Calculated properties

Formula; Space group; Method; net magnetic moment μ [μB per atom]
YRh2Si (yttrium rhodium silicide); P63/mmc; r2SCAN+rVV10; 0.00